{"compound": "wurtzite Al0.67Sc0.33N with 16.7% Ga on the cation sublattice", "system": "(0001) film, -3% biaxial strain, one Al24Sc16Ga8N48 SQS, lowest-barrier unconstrained switching path found, 48 f.u.", "method": "HSE06 on r²SCAN+rVV10 geometries", "remark": "not checked against measurements", "switching barrier E_b [meV per formula unit]": 73.0}
{"compound": "wurtzite GaN with 4.17% Zn and 2.08% Nb on the cation sublattice", "system": "zero stress, one Ga45Zn2NbN48 SQS supercell, best unconstrained minimum-energy path found for switching 48 f.u.", "method": "r²SCAN", "remark": "not checked against measurements", "switching barrier E_b [meV per formula unit]": 110.3}
{"compound": "wurtzite AlN with B on 12.5% of the cation sites", "system": "stress-free, one quasi-random Al42B6N48 cell, lowest unconstrained path found for polarization reversal in 48 formula units", "method": "PBEsol", "remark": "not checked against measurements", "switching barrier E_b [meV per formula unit]": 79.2}
{"compound": "polar orthorhombic (Pca21) HfO2 with Sr on 3.12% of the cation sites and compensating vacancies on 1.56% of the O sites", "system": "(111) film at -2% biaxial strain, one quasi-random Hf31SrO63 cell, lowest unconstrained path found for polarization reversal in 32 formula units", "method": "LDA", "remark": "not checked against measurements", "switching barrier E_b [meV per formula unit]": 28.9}
{"compound": "polar orthorhombic (Pca21) HfO2 with Y on 3.12% of the cation sites and Nb on 3.12% of the cation sites", "system": "stress-free, one quasi-random Hf30YNbO64 cell, lowest unconstrained path found for polarization reversal in 32 formula units", "method": "LDA", "remark": "not checked against measurements", "switching barrier E_b [meV per formula unit]": 57.0}
{"compound": "Sn-substituted wurtzite Zn0.67Mg0.33O (cation-site fraction 2.08%) with compensating cation vacancies (cation-site fraction 2.08%)", "system": "0 GPa, one Zn30Mg16SnO48 quasirandom supercell, spatially uniform +P to −P switching through P6_3/mmc", "method": "PBEsol", "remark": "not checked against measurements", "switching barrier E_b [meV per formula unit]": 28.8, "energy offset of the reversed-polarization state from the starting state, without dopant migration [meV per formula unit]": 2.5, "spontaneous polarisation along c, taken as half the switched charge [μC/cm²]": 74.0}
{"compound": "polar orthorhombic HfO2 (space group 29) with a cation-site Ce fraction of 6.25%", "system": "film orientation (001), biaxial strain -3%, one Hf30Ce2O64 SQS, switching path: uniform, via tetragonal", "method": "HSE06 on r²SCAN+rVV10 geometries", "remark": "not checked against measurements", "switching barrier E_b [meV per formula unit]": 66.7}
{"compound": "polar o-Hf0.5Zr0.5O2 co-doped on the cation sublattice with Y (12.5%) and Ta (12.5%)", "system": "unstressed, one Hf12Zr12Y4Ta4O64 SQS, uniform polarization inversion, SA-type oxygen displacement across the cation planes, Pbcm structure on the path", "method": "r²SCAN", "remark": "not checked against measurements", "switching barrier E_b [meV per formula unit]": 147.3, "energy offset of the reversed-polarization state from the starting state, without dopant migration [meV per formula unit]": 0.2, "spontaneous polarisation along c, taken as half the switched charge [μC/cm²]": 69.2}
{"compound": "wurtzite AlN with 33.3% In on the cation sublattice", "system": "(0001) film, +3% biaxial strain, one Al32In16N48 SQS, lowest-barrier unconstrained switching path found, 48 f.u.", "method": "PBEsol", "remark": "not checked against measurements", "switching barrier E_b [meV per formula unit]": 78.7}
{"compound": "wurtzite GaN with 50% Y on the cation sublattice", "system": "zero stress, one Ga24Y24N48 SQS supercell, best unconstrained minimum-energy path found for switching 48 f.u.", "method": "LDA", "remark": "not checked against measurements", "switching barrier E_b [meV per formula unit]": 37.6}
{"compound": "wurtzite Al0.75Sc0.25N with 16.7% Y on the cation sublattice", "system": "(0001) film, +2% biaxial strain, one Al28Sc12Y8N48 SQS, lowest-barrier unconstrained switching path found, 48 f.u.", "method": "LDA", "remark": "not checked against measurements", "switching barrier E_b [meV per formula unit]": 33.6}
{"compound": "polar orthorhombic (Pca21) HfO2 with Sn on 6.25% of the cation sites and uncompensated vacancies on 1.56% of the O sites", "system": "stress-free, one quasi-random Hf30Sn2O63 cell, uniform polarization reversal with the polar and spacer layers swapping roles", "method": "PBEsol", "remark": "not checked against measurements", "switching barrier E_b [meV per formula unit]": 78.5, "energy offset of the reversed-polarization state from the starting state, without dopant migration [meV per formula unit]": 18.9, "spontaneous polarisation along c, taken as half the switched charge [μC/cm²]": 50.9}